C14 MoBe2 by r2SCAN meta-GGA → absorption cross section per particle volume (C_abs/V) for a small sphere immersed in water, 400 to 700 nm 11 μm²/μm³, absorption cross section per particle volume (C_abs/V) for a small sphere immersed in water, 700 to 1350 nm 3.3 μm²/μm³
tetragonal LaZn2Al6 in P4/mmm by r2SCAN meta-GGA → absorption cross section per particle volume (C_abs/V) for a small sphere immersed in water, 400 to 700 nm 7.0 μm²/μm³, absorption cross section per particle volume (C_abs/V) for a small sphere immersed in water, 700 to 1350 nm 2.4 μm²/μm³
tetragonal BaMgRuGa2 in P4/mmm by r2SCAN meta-GGA → absorption cross section per particle volume (C_abs/V) for a small sphere immersed in water, 400 to 700 nm 10 μm²/μm³, absorption cross section per particle volume (C_abs/V) for a small sphere immersed in water, 700 to 1350 nm 3.5 μm²/μm³
cubic LaPt4Au in F-43m by r2SCAN meta-GGA → absorption cross section per particle volume (C_abs/V) for a small sphere immersed in water, 400 to 700 nm 12 μm²/μm³, absorption cross section per particle volume (C_abs/V) for a small sphere immersed in water, 700 to 1350 nm 5.7 μm²/μm³
tetragonal LaYCu2Bi4 in P4mm by r²SCAN+rVV10 → absorption cross section per particle volume (C_abs/V) for a small sphere immersed in water, 400 to 700 nm 13 μm²/μm³, absorption cross section per particle volume (C_abs/V) for a small sphere immersed in water, 700 to 1350 nm 5.9 μm²/μm³
orthorhombic Y2Ir3Ge5 in Ibam by r2SCAN meta-GGA → absorption cross section per particle volume (C_abs/V) for a small sphere immersed in water, 400 to 700 nm 12 μm²/μm³, absorption cross section per particle volume (C_abs/V) for a small sphere immersed in water, 700 to 1350 nm 6.3 μm²/μm³
rhombohedral BaLa2Rh9 in R-3m by r2SCAN meta-GGA → absorption cross section per particle volume (C_abs/V) for a small sphere immersed in water, 400 to 700 nm 13 μm²/μm³, absorption cross section per particle volume (C_abs/V) for a small sphere immersed in water, 700 to 1350 nm 3.6 μm²/μm³
tetragonal ZrTa4Nb5 in P4/mmm by r2SCAN meta-GGA → absorption cross section per particle volume (C_abs/V) for a small sphere immersed in water, 400 to 700 nm 17 μm²/μm³, absorption cross section per particle volume (C_abs/V) for a small sphere immersed in water, 700 to 1350 nm 3.7 μm²/μm³
orthorhombic Ca4RhCu3 in Pmm2 by r2SCAN meta-GGA → absorption cross section per particle volume (C_abs/V) for a small sphere immersed in water, 400 to 700 nm 28 μm²/μm³, absorption cross section per particle volume (C_abs/V) for a small sphere immersed in water, 700 to 1350 nm 7.3 μm²/μm³
tetragonal La2RhAu3Sn4 in P-4m2 by r2SCAN meta-GGA → absorption cross section per particle volume (C_abs/V) for a small sphere immersed in water, 400 to 700 nm 18 μm²/μm³, absorption cross section per particle volume (C_abs/V) for a small sphere immersed in water, 700 to 1350 nm 6.1 μm²/μm³
tetragonal Li2Mg3Au2Cd in P-4m2 by r2SCAN meta-GGA → absorption cross section per particle volume (C_abs/V) for a small sphere immersed in water, 400 to 700 nm 33 μm²/μm³, absorption cross section per particle volume (C_abs/V) for a small sphere immersed in water, 700 to 1350 nm 1.6 μm²/μm³
hexagonal Mg2RuAl3 in P6_3/mmc by r2SCAN meta-GGA → absorption cross section per particle volume (C_abs/V) for a small sphere immersed in water, 400 to 700 nm 14 μm²/μm³, absorption cross section per particle volume (C_abs/V) for a small sphere immersed in water, 700 to 1350 nm 5.1 μm²/μm³